We ran rev-vdW-DF2//r2SCAN+rVV10 on the reaction O-Mn(iPr-amd)* + HCOOH → O-Mn(O2CH)* + HiPr-amd (co-reactant's ligand exchange; following O-H* + Mn(iPr-amd)2 → O-Mn(iPr-amd)* + HiPr-amd; the grafted Mn is bonded to one O and one OH of the surface; iPr-amd = N,N'-diisopropylacetamidinato) on α-cristobalite SiO2(101) terminated by 4.9 non-geminal single silanol groups per nm² (1.63 nm² simulation cell) (remark: not checked against measurements) and found that its adsorption energy before reaction (negative if bound) is -0.60 eV, its reaction energy (from the separated reactants to the separated products) is -0.07 eV, its reaction energy (from the separated reactants to the separated products, at the best site found) is -0.13 eV, its reaction energy (from the separated reactants to the adsorbed products, before desorption) is -1.63 eV and its desorption energy of the gaseous product is 1.57 eV.
We ran r2SCAN+rVV10 on the etch step (*Ge)2(*GeH)Ge(NH2) + HCl(g) → (*Ge)2GeCl(NH2) + *GeH2 (HCl breaking the Ge-Ge dimer bond) on (2×1) Ge(100) with one hydrogen atom chemisorbed on each atom of the surface dimers (lateral cell size: 1.28 nm²) (remark: not checked against measurements; a proton is already shared or passed in the adsorbed state) and found that its adsorption energy before reaction (negative if bound) is -1.00 eV.
We ran rev-vdW-DF2//r2SCAN+rVV10 on the etch step (*N)2SiF2 + CF4(g) → (*N)SiF3 + *N(CF3) (CF4 breaking the Si-N back bond; once the site has reacted with 1 HF; the site also has a dative bond to *NH2) on F/NH-terminated β-Si3N4(0001) (6.0 F/nm², 6.0 NH/nm²) (lateral cell size: 1.50 nm²) (remark: not checked against measurements) and found that its adsorption energy before reaction (negative if bound) is -0.16 eV and its reaction energy (from the separated reactants to the product) is 0.27 eV.
We ran HSE06-D3(BJ)//r2SCAN+rVV10 on the reaction Fe(CO)5 → Fe(CO)4* + CO (neutral ligand's displacement) on hydroxylated m-HfO2(-111) with 2.3 terminal and 2.3 bridging OH groups per nm² (1.31 nm² simulation cell) (remark: not checked against measurements) and found that its adsorption energy before reaction (negative if bound) is -0.93 eV, its reaction energy (from the separated reactants to the separated products) is 0.45 eV, its reaction energy (from the separated reactants to the separated products, at the best site found) is 0.17 eV, its reaction energy (from the separated reactants to the adsorbed products, before desorption) is -0.11 eV and its desorption energy of the gaseous product is 0.56 eV.